First-principles data

crystal  symmetry  theory  electrons per atom (filled shells, Rb 4p)  band centre from the valence band top (filled shells, Rb 4p) [eV]  electrons per atom (filled shells, Pt 5d)  band centre from the valence band top (filled shells, Pt 5d) [eV]  electrons per atom (filled shells, U 6d)  electrons per atom (filled shells, U 5f)
Rb2Pt3USe6  No. 69  r²SCAN+rVV10  6.0  -11.47  8.7  -3.07  2.5  2.9